{"compound": "InAt3", "space_group": "C2/m", "system": "nanosheet, layer count 2", "method": "PET-MAD-S 1.6+D3(BJ) (machine-learned potential)", "cleavage energy [J m-2]": 0.3}
{"compound": "HfSbTe", "space_group": "Immm", "system": "(100)-oriented surface, film thickness 7.7 Å", "method": "PBEsol", "E_surf [J m-2]": 1.2}